GGA-PBEsol predicts that the (010) surface of Ca2ZnNAs in P21/m (7.6 Å film) has an electron affinity of 2.73 eV.